compound & space group & system & functional & remark & result \\
\hline
ordered V3Sn0.5Ge0.5 & Pm-3, cubic & Sb dopant on a Sn site, 1 out of 4 & HSE06 & - & density of electronic states g(E) within roughly 0.4 eV on either side of the Fermi level 0.836 states/eV per atom \\
ordered Hf0.5Ti0.5F3 & Fm-3m, cubic & - & r²SCAN & doubtful: the run may have ended in a false, metastable or unconverged electronic or spin state & density of electronic states g(E) within roughly 0.4 eV on either side of the Fermi level 0.471 states/eV per atom; spin polarization ratio near the Fermi energy 100 % \\
Mg3Zr2 & R-3m, rhombohedral & - & GGA-PBEsol & - & density of electronic states g(E) within roughly 0.4 eV on either side of the Fermi level 0.801 states/eV per atom \\
ordered Si0.5Sn0.5 & Pmna, orthorhombic & Al dopant on a Sn site, 1 out of 16 & r²SCAN & - & density of electronic states g(E) within roughly 0.4 eV on either side of the Fermi level 0.088 states/eV per atom \\
Ba3In2Ge4 & C2/m, monoclinic & Ga dopant on a Ge site (next to 3 In), 1 out of 12 & r²SCAN & - & density of electronic states g(E) within roughly 0.4 eV on either side of the Fermi level 0.243 states/eV per atom \\
SrMg2PtGe & I4mm, tetragonal & neutral missing Ge atom, 25 atoms per supercell & GGA-PBEsol & - & density of electronic states g(E) within roughly 0.4 eV on either side of the Fermi level 0.424 states/eV per atom \\
PtCuZn3 & C2/c, monoclinic & - & GGA-PBEsol & - & density of electronic states g(E) within roughly 0.4 eV on either side of the Fermi level 0.291 states/eV per atom \\
RuCo2CuAl4 & C2/m, monoclinic & - & HSE06 & - & density of electronic states g(E) within roughly 0.4 eV on either side of the Fermi level 0.193 states/eV per atom \\
MgTi2Sn & P4/mmm & - & r²SCAN & - & density of electronic states g(E) within roughly 0.4 eV on either side of the Fermi level 0.921 states/eV per atom \\
Hf4ZnN3 & P6_3/mmc, hexagonal & Co dopant on a Zn site, 1 out of 6 & GGA-PBEsol & - & density of electronic states g(E) within roughly 0.4 eV on either side of the Fermi level 0.379 states/eV per atom \\
Ca2Ir4Ga3Sn & P-4m2, tetragonal & neutral antisite Ca on the Ga sublattice (4-fold site), 30 atoms per supercell & r²SCAN & - & density of electronic states g(E) within roughly 0.4 eV on either side of the Fermi level 0.373 states/eV per atom \\
Nb3S & Pm-3n & - & M06-SX & - & density of electronic states g(E) within roughly 0.4 eV on either side of the Fermi level 0.351 states/eV per atom \\
LuCu6O8 & Fm-3m, cubic & Ag dopant on a Cu site, with 8.33% silver & GGA-PBEsol & - & density of electronic states g(E) within roughly 0.4 eV on either side of the Fermi level 0.449 states/eV per atom \\
SrPtAl6 & P4/mmm & neutral Sr interstitial, 32-atom cell & GGA-PBEsol & - & density of electronic states g(E) within roughly 0.4 eV on either side of the Fermi level 0.284 states/eV per atom \\
LaNiO3 & Imma, orthorhombic & - & GGA-PBEsol & - & density of electronic states g(E) within roughly 0.4 eV on either side of the Fermi level 0.384 states/eV per atom; spin polarization ratio near the Fermi energy -13.38 %; largest atomic spin magnetic moment 0.241 μB \\
Fe3Ge2 & C2/m, monoclinic & - & GGA-PBEsol & - & density of electronic states g(E) within roughly 0.4 eV on either side of the Fermi level 0.765 states/eV per atom; spin polarization ratio near the Fermi energy -44.01 %; largest atomic spin magnetic moment 1.709 μB \\
NbPtCu & P-6m2, hexagonal & neutral missing Nb atom, 36 atoms per supercell & GGA-PBEsol & - & density of electronic states g(E) within roughly 0.4 eV on either side of the Fermi level 0.663 states/eV per atom \\
MoRuCoSi3 & R3m, rhombohedral & - & BEEF-vdW & - & density of electronic states g(E) within roughly 0.4 eV on either side of the Fermi level 0.373 states/eV per atom \\
La2Cu3MnGe4 & C222 & Sb substituting for Ge (site 1 of 3), 1 in 12 & HISS & - & density of electronic states g(E) within roughly 0.4 eV on either side of the Fermi level 0.195 states/eV per atom; spin polarization ratio near the Fermi energy 25.80 %; net magnetic moment of the simulation cell (spin only) 12.7 μB; largest atomic spin magnetic moment 4.329 μB \\
Ti2Ta3Ge3 & P6_3/mcm, hexagonal & - & mBEEF & doubtful: a reported test of magnetic order or of stability may not show what is said of it & density of electronic states g(E) within roughly 0.4 eV on either side of the Fermi level 0.753 states/eV per atom \\
TiVO4 & I4_1md, tetragonal & - & HSE06 & - & density of electronic states g(E) within roughly 0.4 eV on either side of the Fermi level 0.000 states/eV per atom; largest atomic spin magnetic moment 0.848 μB \\
TiSn2S6 & P-31m, trigonal & - & LDA+SOC & doubtful: the average over energy may be far from the value at the Fermi level itself, and can even change the other way & density of electronic states g(E) within roughly 0.4 eV on either side of the Fermi level 0.280 states/eV per atom \\
TaNb3W3Mo & R3m, rhombohedral & Hf dopant on a Ta site, 1 out of 4 & r²SCAN+SOC & - & density of electronic states g(E) within roughly 0.4 eV on either side of the Fermi level 0.762 states/eV per atom \\
Ba3TaSn2O9 & P2/m, monoclinic & neutral missing Ba atom (site 1 of 2), 30 atoms per supercell & GGA-PBEsol & - & density of electronic states g(E) within roughly 0.4 eV on either side of the Fermi level 0.004 states/eV per atom \\
MgCdHg2Se4 & P4mm, tetragonal & - & r²SCAN & - & density of electronic states g(E) within roughly 0.4 eV on either side of the Fermi level 0.331 states/eV per atom \\
WAl5 & P6322 & Re substituting for W, 25% Re & v2-sregTM & - & density of electronic states g(E) within roughly 0.4 eV on either side of the Fermi level 0.205 states/eV per atom \\
NbMoCoAl9 & P312, trigonal & - & r²SCAN & - & density of electronic states g(E) within roughly 0.4 eV on either side of the Fermi level 0.587 states/eV per atom \\
Ca2MgZn4Al3 & C222, orthorhombic & Si dopant on an Al site (5-fold site), 1 out of 9 & GGA-PBEsol & - & density of electronic states g(E) within roughly 0.4 eV on either side of the Fermi level 0.406 states/eV per atom \\
La2Cu2O5 & Pbam, orthorhombic & Ta dopant on a Cu site, 1 out of 8 & LDA+U & doubtful: the average over energy may be far from the value at the Fermi level itself, and can even change the other way & density of electronic states g(E) within roughly 0.4 eV on either side of the Fermi level 0.181 states/eV per atom \\
Sn3Ge7Si6 & Cm & Ga substituting for Ge (site 2 of 7), 1 in 14 & HISS & - & density of electronic states g(E) within roughly 0.4 eV on either side of the Fermi level 0.077 states/eV per atom \\
YPtSi & Pnma, orthorhombic & neutral missing Pt atom, 24 atoms per supercell & SOGGA & - & density of electronic states g(E) within roughly 0.4 eV on either side of the Fermi level 0.447 states/eV per atom \\
La2Pd3InSn4 & P-4m2, tetragonal & - & WC & - & density of electronic states g(E) within roughly 0.4 eV on either side of the Fermi level 0.408 states/eV per atom \\